crystal	case	functional	remark	harmonic vibrational wavenumber ν̃ [cm⁻¹]
α-cristobalite SiO₂(101) surface with 4.9 single silanol groups per nm²	band of the Si-O stretch of O bonded to Hf and Si (mixed with the Hf-O stretch of O bonded to Hf and Si; one mode per cell) at the reacting site after the step O-H* + HfCp(NMe2)3 → O-Hf(C5H5)(NMe2)2* + HNMe2, slab model with a cell area of 1.6 nm²	GGA-PBEsol	such values missed their lab check in r2SCAN+rVV10; the product may have lower forms	1018